formula, system, method, remark, stable charge state at the VBM of amorphous InGaZnO4 [e], stable charge q with the Fermi energy at the amorphous InGaZnO4 conduction-band edge [e]
defect complex of an oxygen vacancy and an added nitrogen atom near the a-Al2O3/a-InGaZnO4 heterointerface, 1.2 Å into the a-Al2O3 from interface 1, HSE06, one site in one model; shallow levels aren't counted; includes a wider rearrangement of the stack, 4, -1
Ga vacancy with added 3 H near the interface of amorphous SiO2 on amorphous InGaZnO4 (model 2), 2.4 Å into the a-InGaZnO4 from interface 1, TASK, one site in one model; shallow levels aren't counted; includes a wider rearrangement of the stack, 4, 0.00